Simulation summary

* a-SiO$_2$ (4.1 OH/nm²), Mo(CO)6 adsorbed on a full inhibitor layer of 1,3-dimethylimidazol-2-ylidene (bound by IMe + H* → C5H9N2*; 0.7 per nm²), 1.45 nm² cell: r2SCAN+rVV10 (remark: not checked against measurements; one patch of a glass that a learned potential made; the slab has a lower form) adsorption energy of the intact molecule, negative when bound -0.66 eV